Computed values

| Formula | Symmetry | System | Functional | Result |
|---|---|---|---|---|
| Pd5Ni7 | C2/m | (100) surface, 5.8 Å film | r2SCAN | average distance from each atom to its closest neighbor 2.496 angstrom; height difference between the highest and lowest nuclei in the film 4.482 angstrom; min. internuclear distance 2.447 angstrom |
| ordered In₀.₄Al₀.₆P(112̄0) slab | No. 160 | 8.0 Å thin film | PBEsol | average distance from each atom to its closest neighbor 2.390 angstrom; height difference between the highest and lowest nuclei in the film 6.868 angstrom; min. internuclear distance 2.319 angstrom |
| Ca₃IrAl₃Si₂ | - | (101̄0) slab, slab thickness of about 12 Å, indexed in the ordered cell, Ca atoms nearest the surface replaced with Mg | PBEsol | average distance from each atom to its closest neighbor 2.678 angstrom; distance between the outermost atomic planes 10.32 angstrom; first-neighbor distance from a substitutional site to the film's host atoms 2.639 angstrom |
| Hf2CuGe | - | (010) film, about 8 Å thick (on the ordered crystal's own axes), with Ni for the outermost Cu | PBEsol | average distance from each atom to its closest neighbor 2.495 angstrom; distance between the outermost atomic planes 6.009 angstrom; first-neighbor distance from a substitutional site to the film's host atoms 2.431 angstrom |